DFT results

At the r²SCAN level, lanthanum manganese tin germanide (LaMn6Sn2Ge4) [P6/mmm] shows a computed band gap of 0.0 eV.
At the r2SCAN+rVV10 level, a (010)-oriented surface of uranium cobalt silicide (UCo3Si2) [C2/m] shows a surface energy of 2.5 J/m2.
According to r2SCAN+rVV10, neutral V_I in potassium gold iodide (K2AuI) [I41/amd] (I-rich) has a defect formation energy of 3.5 eV.
At the r²SCAN level, yttrium gallium silicide (Y2Ga3Si) [Pmm2] shows a net moment of 0.0 μB/atom.
According to r²SCAN, a (0001)-oriented surface of Fe3GeTe2 [P63/mmc] has a surface energy of 0.1 J/m2.
At the r²SCAN level, scandium iridium indium boride (ScIr32In15B32) [C2/m] shows a volume of 13 Å³/atom.
According to r²SCAN, neutral Vac_Cu in sulvanite-type Cu3VSe4 (Cu-rich) has a defect formation energy of 1.0 eV.
At the r²SCAN level, sodium mercury tin sulfide (Na2HgSnS4) [I-4] shows a shear modulus of 8 GPa and a Young's modulus of 23 GPa.
According to GW (G0W0 from r2SCAN), ScAlCO [P63mc] has a computed band gap of 2.6 eV.
According to LDA against the same mixture relaxed again, the Ca-Ag compound Ca3Ag5 [P-62m] (compare: mixture) has an energy in LDA above the mixture of its competing phases of 21 meV per atom.
At the r²SCAN level, the (011) surface of Ba24Sr11GaO36 [Pm] shows a surface energy of 0.4 J/m2.
At the r²SCAN level, sodium calcium silicide (Na2CaSi4) [R-3m] shows a net moment of 0.0 μB/atom.
At the r²SCAN level, a (211)-oriented surface of Sc-Mg-Ga compound Sc2MgGa2 [P4/mbm] shows a surface energy of 1.3 J/m2.
According to r²SCAN, LaAgAs2 [Pbcm] has a bulk modulus of 73 GPa.
At the r²SCAN level, a (211)-oriented surface of cubic SrMnO3 shows an adsorption energy of whole NH3 in r2SCAN of -0.80 eV.
According to B3LYP, calcium lead zinc oxide (Ca7PbZn24O32) [P1] (no spin) has an energy of formation of -1.9 eV/atom.
According to PBEsol, a (10-13)-oriented surface of lanthanum palladium arsenide (LaPdAs) [P63/mmc] has a surface energy of 1.1 J/m2.
At the r2SCAN+rVV10 level, NdNb2O6F [Imma] shows a volume of 14 Å³/atom.
At the r2SCAN+rVV10 level, the (0001) surface of BiInTe [P-3m1] shows a surface energy of 0.1 J/m2.
According to r²SCAN, Ti6O2N [P-31m] has a volume of 12 Å³/atom.
According to r2SCAN+rVV10, the (031) surface of La2Sc3Ga4 [P21/c] has a work function of 3.4 eV.
At the r²SCAN level, BaCo2P2 [I4/mmm] shows a density of 5.90 g/cm³, an energy above competing phases of -92 meV/atom, a cohesive energy of 4.51 eV/atom and a states at Fermi level of 0.48 per eV per atom.
According to r²SCAN, the Ti-Ni-Ir compound TiNiIr [P63/mmc] has an energy of formation of -0.7 eV/atom.
According to r2SCAN+rVV10, a (211)-oriented surface of perovskite BaSnO3 has a surface energy of 1.6 J/m2.